DFT results

PBEsol ΔSCF on r2SCAN+rVV10 geometries predicts that a C atom (bonded to 3 H and N; C-N 1.45 Å; one of 3 alike) of intact adsorbed Hf(NEtMe)4 on F-terminated α-cristobalite SiO$_2$(101) (4.9 F/nm²) (at a coverage of 0.61/nm²) (remark: its lab check passed, but had no case like this) has a C 1s BE (vs. E$_{vac}$ of the adsorbate-free surface, one-point calibration to experiment) of 291.11 eV.
r2SCAN ΔSCF on r2SCAN+rVV10 geometries predicts that a C atom (in C7H11HfN; bonded to H, 2 C and Hf; one of 5 alike) of the adsorbed product of the step O-H* + O-Hf(C5H5)(NMe2)2* → (O)2Hf(C5H5)(NMe2)* + HNMe2 (earlier: HfCp(NMe2)3 binds at O-H and loses NMe2 as HNMe2) on amorphous HfO2 with 6.7 OH per nm² (coverage 0.84 per nm²) (remark: its lab check passed, but had no case like this; one small patch, and a learned potential made the glass; the product may have lower forms) has a C 1s BE (vs. E$_{vac}$ of the adsorbate-free surface, one-point calibration to experiment) of 289.17 eV.
r2SCAN ΔSCF on r2SCAN+rVV10 geometries gives a C atom (bonded to H, 2 C and O) of intact adsorbed iPrOH on bare Si0.5Ge0.5(100), with buckled dimers (p(2×2)) (coverage 0.82 per nm²) (remark: one random arrangement of the alloy; less sure, as electrons probably drifted into a level that the hole pulls down) a C 1s BE (vs. E$_{vac}$ of the adsorbate-free surface, one-point calibration to experiment) of 292.15 eV.
HSE06 ΔSCF on r2SCAN+rVV10 geometries predicts that a C atom (bonded to O and Mo; C-O 1.15 Å, C-Mo 1.98 Å; one of 3 alike) of intact adsorbed Mo(CO)6 on bare β-Si3N4(0001) (coverage 0.67 per nm²) (remark: its lab check passed, but had no case like this; the surface is metastable, as it has a lower form; at best metastable, as a reacted form is lower) has a C 1s BE (vs. E$_{vac}$ of the adsorbate-free surface, one-point calibration to experiment) of 292.81 eV.